Formula; Symmetry; Case; Theory; Remark; Result
NbMoSeTe3; P3m1; +1.5% biaxial strain in the (0001) plane; rMGGAC; doubtful: the run may have ended in a false, metastable or unconverged electronic or spin state; "density of states within about 0.2 eV of the Fermi level 0.573 states/eV per atom; largest spin moment on one atom 0.001 μB"
Zr3HfCN3; I4mm; -; AM05; -; density of states within about 0.2 eV of the Fermi level 0.277 states/eV per atom